First-principles data

Sc3Cu (space group Cmcm)
functional: DFT-r2SCAN
avg. Bader charge (Cu): -2.52 e

C14H10ClN3Pd (space group C2/c)
functional: r2SCAN+rVV10
avg. Bader charge (Pd): 0.80 e
avg. Bader charge (C): 0.20 e
avg. Bader charge (N): -1.24 e
avg. Bader charge (H): 0.08 e
avg. Bader charge (Cl): -0.64 e

PuBaLiS3 (space group Cmcm, No. 63)
functional: DFT-r2SCAN
avg. Bader charge (Li): 0.87 e
avg. Bader charge (Ba): 1.51 e
avg. Bader charge (Pu): 1.81 e
avg. Bader charge (S): -1.40 e

AlNiFe2 (space group P4/mmm, No. 123)
functional: DFT-r2SCAN
avg. Bader charge (Fe): -0.22 e
avg. Bader charge (Ni): -1.18 e
avg. Bader charge (Al): 1.62 e

Ag3OsCl8 (space group C222)
functional: r2SCAN+rVV10
avg. Bader charge (Ag): 0.68 e
avg. Bader charge (Os): 1.57 e
avg. Bader charge (Cl): -0.45 e

PuAgRbSe2S (space group P21/m, No. 11)
functional: r2SCAN+rVV10
avg. Bader charge (Rb): 0.82 e
avg. Bader charge (Ag): 0.21 e
avg. Bader charge (Pu): 1.86 e
avg. Bader charge (Se): -0.89 e
avg. Bader charge (S): -1.12 e

InPd8Ge2 (space group C2/m, No. 12)
functional: DFT-r2SCAN
avg. Bader charge (Pd): -0.24 e
avg. Bader charge (In): 0.77 e
avg. Bader charge (Ge): 0.56 e

Mn5As4 (space group I4/m)
functional: DFT-r2SCAN
avg. Bader charge (Mn): 0.77 e
avg. Bader charge (As): -0.96 e

Al4LaSr (space group F-43m, No. 216)
functional: DFT-r2SCAN
avg. Bader charge (Sr): 1.18 e
avg. Bader charge (La): 1.12 e
avg. Bader charge (Al): -0.57 e

Rh4Hf3Ge2Si2 (space group Immm, No. 71)
functional: DFT-r2SCAN
avg. Bader charge (Hf): 1.72 e
avg. Bader charge (Rh): -1.01 e
avg. Bader charge (Ge): -0.91 e
avg. Bader charge (Si): 0.35 e

Fr2KInCl6 (space group Fm-3m)
functional: r2SCAN+rVV10
avg. Bader charge (Fr): 0.90 e
avg. Bader charge (K): 0.84 e
avg. Bader charge (In): 1.77 e
avg. Bader charge (Cl): -0.73 e

C14H11N3S2 (space group P-1)
functional: r2SCAN+rVV10
avg. Bader charge (C): 0.19 e
avg. Bader charge (H): 0.08 e
avg. Bader charge (N): -1.29 e
avg. Bader charge (S): 0.12 e